Calculated properties

Q: What does RPBE + harmonic transition-state theory on rescaled r²SCAN geometries and vibrations give for B interstitial migration in titanium disilicide (space group Cmcm) (on the way B takes a site of Si and pushes that atom out, in the fastest direction, along [001], under 1 bar each of B2H6 and H2, as if the solution stayed dilute and no compound formed) (remark: not checked against measurements; one hop wasn't confirmed by a DFT saddle, so a barrier may be higher; reaching this path from the most stable site may cost more)?
A: The log10 P (permeability in atoms/m/s, T = 100 °C) is -18.4, the log10 P (permeability in atoms/m/s, T = 400 °C) is 1.9 and the log10 P (permeability in atoms/m/s, T = 800 °C) is 11.5.

Task: estimate the RPBE + harmonic transition-state theory on rescaled r²SCAN geometries and vibrations result for Br migration by the interstitial mechanism in IrSi (space group Pnma) (at rest Br takes a site of Si and pushes that atom out, in the fastest direction, along [010], under 1 bar of Br2, as if the solution stayed dilute and no compound formed) (remark: not checked against measurements; the lowest interstitial has a host atom off its site, which may take a high barrier to reach; the small cell strains the interstitial, raising its energy; the small cell strains the saddle, raising its energy).
Answer: log10 P (permeability in atoms/m/s, T = 100 °C) -79.2, log10 P (permeability in atoms/m/s, T = 400 °C) -36.2 and log10 P (permeability in atoms/m/s, T = 800 °C) -16.2